DFT results

| Crystal | Symmetry | Method | Remark | Result |
|---|---|---|---|---|
| Hf3Nb2B6 | Cmmm | DFT-r2SCAN | - | permittivity at 633 nm (ε1) 7.5; permittivity at 633 nm (ε2) 20 |
| Ni3Mn2V(PO4)6 | R3 | r2SCAN+U | - | electrons per atom (filled shells, P 3p) 1.0; band centre from the Fermi level (filled shells, P 3p) -5.48 eV; electrons per atom (filled shells, O 2p) 5.0; band centre from the Fermi level (filled shells, O 2p) -3.44 eV |
| SrMnHfN3 | P21/m | DFT-r2SCAN | - | mean spins with what they induce (Mn) 3.21 μB |
| Ba3PtO5 | P4/mbm | DFT-HSE06 | - | calculated band gap 0.19 eV |
| TaNb6Mo5 | Cmmm | DFT-r2SCAN | - | plasma frequency 6.60 eV; rms Fermi velocity 6.64 ×10⁵ m/s; resistivity times mean free path 8.11 ×10⁻¹⁶ Ω m²; lowest plasma frequency 6.01 eV; highest plasma frequency 7.41 eV; resistivity times mean free path along best axis 6.62 ×10⁻¹⁶ Ω m² |
| AgRhF6 | P21/c | DFT-r2SCAN | - | hole mass (at 12° from the normal to the ab plane) 3.7 m_e; hole mass (at 12° from a) 6.6 m_e; hole mass (along b) 7.2 m_e |
| BaCu3 | Pmmn | DFT-r2SCAN | - | plasma frequency 4.01 eV; rms Fermi velocity 5.68 ×10⁵ m/s; resistivity times mean free path 19.4 ×10⁻¹⁶ Ω m²; lowest plasma frequency 2.13 eV; highest plasma frequency 4.93 eV; resistivity times mean free path along best axis 14.0 ×10⁻¹⁶ Ω m² |
| BaSrIn2 | Pmm2 | DFT-r2SCAN | metallic, and in good metals electrons carry most of the heat | bulk over shear modulus 1.91; longitudinal sound speed 2.78 km/s; transverse sound speed 1.55 km/s; mean sound speed 1.72 km/s; Debye temperature 156 K; minimum lattice thermal conductivity 0.30 W/(m K) |